Simulation summary

Within PBEsol on HSE06 geometries, As on N's site next to Li on Ga's site in wurtzite GaN (space group P63mc) (charge -1, spin 1/2, about C3v symmetry, nucleus: Ga with 4 N at 1.96 to 1.97 Å, 3.49 Å from the atom with the most spin) (remark: the isotropic part lacks core polarization) is found to have an isotropic ⁶⁹Ga hyperfine coupling a of 0.31 MHz and an axial ⁶⁹Ga hyperfine coupling b (A∥ = a + 2b) of 0.41 MHz.
Within r²SCAN, decohesion at a (001) layer of iron atoms substituting for molybdenum in tetragonal MoSi2 (space group I4/mmm) (C11b, Fe areal density 2.44 atoms/nm², i.e. 1 per 4 primitive cells of the cleavage plane, no net charge, cleavage between layers separated by 1.33 Å, symmetric Si termination) is found to have a largest atomic magnetic moment (at a rigid opening of 2.2 Å) of 1.98 μB and a largest atomic magnetic moment (rigidly separated, far apart) of 1.97 μB.
A C atom (in C9H17N2Zr; bonded to 3 H and N; C-N 1.46 Å; one of 3 alike) of the adsorbed product of the step O-H* + ZrCp(NMe2)3 → O-Zr(C5H5)(NMe2)2* + HNMe2 on non-crystalline HfO2 carrying 6.7 OH per nm² of surface (at a coverage of 0.84/nm²) was studied in r2SCAN+rVV10 (remark: one small patch, and a learned potential made the glass; the product may have lower forms), where its shortest bond length C-H equals 1.09 Å, its longest bond length C-H equals 1.10 Å and its height above the adsorbate-free surface's top heavy atom equals -0.6 Å.
An O atom (bonded to 3 Ga; to 1 In and 2 Ga without the defect; 2.65 Å from the defect) at interstitial H (charge -1; as H on metal; nearest metals In at 1.7 Å, Ga at 2.7 Å, In at 2.8 Å, Ga at 2.8 Å and Ga at 3.4 Å) in amorphous In-Ga oxide (In:Ga = 1:1) was studied in r²SCAN (remark: such values missed their lab check; a learned potential made the glass; usually not the lowest form at this charge; the sign means little, as η is near 1), where its quadrupole coupling C_Q of ¹⁷O equals -4.51 MHz and its field-gradient asymmetry η equals 1.
Within LAK on r2SCAN geometries, an O atom (bonded to 2 In and 1 Ga at 1.85 to 2.10 Å) in a-In–Ga–Zn–O with cation ratio In:Ga:Zn = 5:1:6 (defect-free, melt-quenched sample 7) (remark: such values missed their lab check; a learned potential made the glass) is found to have a quadrupole coupling C_Q of ¹⁷O of 5.33 MHz.
Within LAK ΔSCF on r2SCAN geometries, a-In–Ga–Zn–O with cation ratio In:Ga:Zn = 2:3:1 (defect-free, melt-quenched sample 7) (remark: such values missed their lab check; a learned potential made the glass) is found to have a change in the mean binding-energy difference O 1s less In 3d (relative to crystalline In2O3) of 0.10 eV, a change in the mean binding-energy difference O 1s less Ga 2p (relative to crystalline β-Ga2O3) of -0.26 eV and a change in the mean binding-energy difference O 1s less Zn 2p (relative to crystalline ZnO) of -0.29 eV.
The ligand transfer O* + BBr3 → O-BBr2* + Br*, which hands Br to a top Al atom (originally bonded to 3 O) on bare amorphous Al2O3 (1.11 nm² cell) was studied in HSE06-D3(BJ)//r2SCAN+rVV10 (remark: not checked against measurements; one patch of a glass that a learned potential made), where its adsorption energy before reaction (negative if bound) equals -2.50 eV and its reaction energy (from the separated reactants to the product) equals -3.21 eV.
Within r2SCAN molecular dynamics, the recoil ejection of Cl from the surface of Si0.5Ge0.5 (100) (2×1) dimer-reconstructed surface, one H per dimer atom, partly Cl-substituted (4.9 Cl/nm² in place of H) (outermost Cl atom with 1 Cl-Ge bond to the surface, recoil along the outward surface normal, 1.22 nm² cell, 0 K) (remark: not checked against measurements; from the kinematics of one elastic head-on hit from behind, so not a sputtering threshold) is found to have a minimum He ion energy to give the threshold recoil of 10.7 eV, a minimum Ne ion energy to give the threshold recoil of 4.23 eV, a minimum Ar ion energy to give the threshold recoil of 3.93 eV, a minimum Kr ion energy to give the threshold recoil of 4.69 eV, a minimum Xe ion energy to give the threshold recoil of 5.85 eV and a minimum electron energy to give the threshold recoil of 59.8 keV.